Compound; Symmetry; Case; Functional; Remark; Result
D0c Pt3Al; -; Li substituting for Al (LiAl), 25% Li substitution; WC; -; D(E) averaged from about 0.4 eV below to about 0.4 eV above EF 0.663 states/eV per atom
Cd2Hg3ZnSe6; P3m1; S substituting for Se (SSe) (next to 1 Cd and 3 Hg), on 1 of 24 sublattice sites; r2SCAN meta-GGA; -; theoretical energy gap between occupied and unoccupied states 0.111 eV
Ca8As4BrClI2; P2/m; -; DFT (PBEsol); doubtful: it relaxed to a cell whose proportions differ from the given one's by over 8%; E_mix (ref. Ca4As2BrI and Ca4As2ClI, both R-3m) 1.272 meV atom⁻¹
Sr2Mg2Sb3; P-1; -; r2SCAN meta-GGA; -; "cell length a 4.735 angstrom; cell parameter along the b axis 9.061 angstrom; unit-cell parameter c 10.97 angstrom"